{"formula": "monoclinic La₆IrP₂S₃", "sg": "C2/m, no. 12", "case": "193Ir Mössbauer parameters", "xc": "r²SCAN+rVV10", "quadrupole splitting (Ir) [mm/s]": 2.84, "field gradient Vzz (Ir) [×10²¹ V/m²]": 17.4, "field gradient's asymmetry (Ir)": 0.62}
{"formula": "rhombohedral Pt₂AuB", "sg": "R3̄m, no. 166", "case": "197Au Mössbauer parameters", "xc": "r²SCAN", "quadrupole splitting (Au) [mm/s]": -1.96, "field gradient Vzz (Au) [×10²¹ V/m²]": -18.4, "field gradient's asymmetry (Au)": 0.00}
{"formula": "rhombohedral Ba₂Pd₃Au", "sg": "R3̄m, no. 166", "case": "197Au Mössbauer parameters", "xc": "r²SCAN", "quadrupole splitting (Au) [mm/s]": -3.71, "field gradient Vzz (Au) [×10²¹ V/m²]": -34.9, "field gradient's asymmetry (Au)": 0.00}
{"formula": "monoclinic C₁₆H₁₃AuCl₄N₂", "sg": "Pc, no. 7", "case": "197Au Mössbauer parameters", "xc": "r²SCAN+rVV10", "quadrupole splitting (Au) [mm/s]": -0.13, "field gradient Vzz (Au) [×10²¹ V/m²]": -1.20, "field gradient's asymmetry (Au)": 0.52}
{"formula": "Ca2Rh3IrSi4", "sg": "P-4m2", "case": "193Ir Mössbauer spectrum", "xc": "r²SCAN", "quadrupole splitting (Ir) [mm/s]": 2.79, "field gradient Vzz (Ir) [×10²¹ V/m²]": 18.1, "field gradient's asymmetry (Ir)": 0.00}
{"formula": "cubic Mn₂IrSi", "sg": "F4̄3m, no. 216", "case": "193Ir Mössbauer parameters", "xc": "r²SCAN", "quadrupole splitting (Ir) [mm/s]": 0.70, "field gradient Vzz (Ir) [×10²¹ V/m²]": 4.53, "field gradient's asymmetry (Ir)": 0.00}
{"formula": "Ta2MoAu", "sg": "P4/mmm", "case": "197Au Mössbauer spectrum", "xc": "r²SCAN", "quadrupole splitting (Au) [mm/s]": -1.39, "field gradient Vzz (Au) [×10²¹ V/m²]": -13.1, "field gradient's asymmetry (Au)": 0.00}
{"formula": "tetragonal Ti₃MnIr₂", "sg": "P4/mmm, no. 123", "case": "193Ir Mössbauer parameters", "xc": "r²SCAN", "quadrupole splitting (Ir) [mm/s]": -1.07, "field gradient Vzz (Ir) [×10²¹ V/m²]": -6.96, "field gradient's asymmetry (Ir)": 0.00}
{"formula": "monoclinic La₈Au₂In", "sg": "C2/m, no. 12", "case": "197Au Mössbauer parameters", "xc": "r²SCAN", "quadrupole splitting (Au) [mm/s]": -1.52, "field gradient Vzz (Au) [×10²¹ V/m²]": -13.0, "field gradient's asymmetry (Au)": 0.80}
{"formula": "tetragonal MnNi₂Au", "sg": "P4/mmm, no. 123", "case": "197Au Mössbauer parameters", "xc": "r²SCAN", "quadrupole splitting (Au) [mm/s]": 0.15, "field gradient Vzz (Au) [×10²¹ V/m²]": 1.39, "field gradient's asymmetry (Au)": 0.00}
{"formula": "tetragonal NbRh₂Au", "sg": "P4/mmm, no. 123", "case": "197Au Mössbauer parameters", "xc": "r²SCAN", "quadrupole splitting (Au) [mm/s]": -0.70, "field gradient Vzz (Au) [×10²¹ V/m²]": -6.59, "field gradient's asymmetry (Au)": 0.00}
{"formula": "orthorhombic Ho₃Ir", "sg": "Pnma, no. 62", "case": "193Ir Mössbauer parameters", "xc": "r²SCAN", "quadrupole splitting (Ir) [mm/s]": 3.07, "field gradient Vzz (Ir) [×10²¹ V/m²]": 19.8, "field gradient's asymmetry (Ir)": 0.19}
{"formula": "monoclinic PtAu₂Sn₄", "sg": "C2/m, no. 12", "case": "197Au Mössbauer parameters", "xc": "r²SCAN", "quadrupole splitting (Au) [mm/s]": -1.07, "field gradient Vzz (Au) [×10²¹ V/m²]": -10.1, "field gradient's asymmetry (Au)": 0.18}
{"formula": "tetragonal AuInSe₂", "sg": "I4̄2m, no. 121", "case": "197Au Mössbauer parameters", "xc": "r²SCAN+rVV10", "quadrupole splitting (Au) [mm/s]": -5.35, "field gradient Vzz (Au) [×10²¹ V/m²]": -48.4, "field gradient's asymmetry (Au)": 0.51}
{"formula": "tetragonal ScIrCuSi₂", "sg": "I4̄m2, no. 119", "case": "193Ir Mössbauer parameters", "xc": "r²SCAN", "quadrupole splitting (Ir) [mm/s]": -1.61, "field gradient Vzz (Ir) [×10²¹ V/m²]": -10.4, "field gradient's asymmetry (Ir)": 0.00}
{"formula": "orthorhombic La₂Ir₂Ag", "sg": "Immm, no. 71", "case": "193Ir Mössbauer parameters", "xc": "r²SCAN", "quadrupole splitting (Ir) [mm/s]": 4.75, "field gradient Vzz (Ir) [×10²¹ V/m²]": 28.4, "field gradient's asymmetry (Ir)": 0.73}
{"formula": "tetragonal Sc₂CoAu", "sg": "P4/mmm, no. 123", "case": "197Au Mössbauer parameters", "xc": "r²SCAN", "quadrupole splitting (Au) [mm/s]": -2.27, "field gradient Vzz (Au) [×10²¹ V/m²]": -21.4, "field gradient's asymmetry (Au)": 0.00}
{"formula": "tetragonal Sc₂IrZn", "sg": "P4/mmm, no. 123", "case": "193Ir Mössbauer parameters", "xc": "r²SCAN", "quadrupole splitting (Ir) [mm/s]": 0.27, "field gradient Vzz (Ir) [×10²¹ V/m²]": 1.75, "field gradient's asymmetry (Ir)": 0.00}
{"formula": "orthorhombic IrPdZnIn", "sg": "Pmmm, no. 47", "case": "193Ir Mössbauer parameters", "xc": "r²SCAN", "quadrupole splitting (Ir) [mm/s]": 1.78, "field gradient Vzz (Ir) [×10²¹ V/m²]": 11.5, "field gradient's asymmetry (Ir)": 0.18}
{"formula": "orthorhombic MgIrSi", "sg": "Pnma, no. 62", "case": "193Ir Mössbauer parameters", "xc": "r²SCAN", "quadrupole splitting (Ir) [mm/s]": 1.34, "field gradient Vzz (Ir) [×10²¹ V/m²]": 8.52, "field gradient's asymmetry (Ir)": 0.34}
{"formula": "tetragonal BaAgAu₂Si", "sg": "P4/mmm, no. 123", "case": "197Au Mössbauer parameters", "xc": "r²SCAN", "quadrupole splitting (Au) [mm/s]": -3.51, "field gradient Vzz (Au) [×10²¹ V/m²]": -32.9, "field gradient's asymmetry (Au)": 0.18}
{"formula": "orthorhombic Mg₅AuIn₂", "sg": "Pbam, no. 55", "case": "197Au Mössbauer parameters", "xc": "r²SCAN", "quadrupole splitting (Au) [mm/s]": 0.92, "field gradient Vzz (Au) [×10²¹ V/m²]": 8.28, "field gradient's asymmetry (Au)": 0.56}
{"formula": "CuIrTeO6", "sg": "C2/c", "case": "193Ir Mössbauer spectrum", "xc": "r²SCAN", "quadrupole splitting (Ir) [mm/s]": 2.35, "field gradient Vzz (Ir) [×10²¹ V/m²]": 15.1, "field gradient's asymmetry (Ir)": 0.18}
{"formula": "monoclinic Na₃IrF₆", "sg": "P2₁/c, no. 14", "case": "193Ir Mössbauer parameters", "xc": "r²SCAN", "quadrupole splitting (Ir) [mm/s]": -0.31, "field gradient Vzz (Ir) [×10²¹ V/m²]": -1.87, "field gradient's asymmetry (Ir)": 0.72}
{"formula": "Ca2Ir3Sn", "sg": "R-3m", "case": "193Ir Mössbauer spectrum", "xc": "r²SCAN", "quadrupole splitting (Ir) [mm/s]": -3.47, "field gradient Vzz (Ir) [×10²¹ V/m²]": -22.4, "field gradient's asymmetry (Ir)": 0.18}
{"formula": "tetragonal HfRhIrIn", "sg": "I4̄m2, no. 119", "case": "193Ir Mössbauer parameters", "xc": "r²SCAN", "quadrupole splitting (Ir) [mm/s]": 0.80, "field gradient Vzz (Ir) [×10²¹ V/m²]": 5.18, "field gradient's asymmetry (Ir)": 0.00}
{"formula": "orthorhombic Sc₆IrAg₅", "sg": "Cmmm, no. 65", "case": "193Ir Mössbauer parameters", "xc": "r²SCAN", "quadrupole splitting (Ir) [mm/s]": -0.68, "field gradient Vzz (Ir) [×10²¹ V/m²]": -4.25, "field gradient's asymmetry (Ir)": 0.45}
{"formula": "tetragonal SrIr₂GeSi", "sg": "I4mm, no. 107", "case": "193Ir Mössbauer parameters", "xc": "r²SCAN", "quadrupole splitting (Ir) [mm/s]": -0.81, "field gradient Vzz (Ir) [×10²¹ V/m²]": -5.07, "field gradient's asymmetry (Ir)": 0.46}
{"formula": "rhombohedral Y₄AgAu₂", "sg": "R3̄m, no. 166", "case": "197Au Mössbauer parameters", "xc": "r²SCAN", "quadrupole splitting (Au) [mm/s]": 0.51, "field gradient Vzz (Au) [×10²¹ V/m²]": 4.84, "field gradient's asymmetry (Au)": 0.00}
{"formula": "orthorhombic Ti₃IrCu₂", "sg": "Cmmm, no. 65", "case": "193Ir Mössbauer parameters", "xc": "r²SCAN", "quadrupole splitting (Ir) [mm/s]": -1.64, "field gradient Vzz (Ir) [×10²¹ V/m²]": -9.66, "field gradient's asymmetry (Ir)": 0.80}
{"formula": "orthorhombic AuGe₂", "sg": "Pnnm, no. 58", "case": "197Au Mössbauer parameters", "xc": "r²SCAN", "quadrupole splitting (Au) [mm/s]": 2.27, "field gradient Vzz (Au) [×10²¹ V/m²]": 20.4, "field gradient's asymmetry (Au)": 0.56}
{"formula": "orthorhombic V₂RuIr", "sg": "Cmcm, no. 63", "case": "193Ir Mössbauer parameters", "xc": "r²SCAN", "quadrupole splitting (Ir) [mm/s]": 0.71, "field gradient Vzz (Ir) [×10²¹ V/m²]": 4.33, "field gradient's asymmetry (Ir)": 0.60}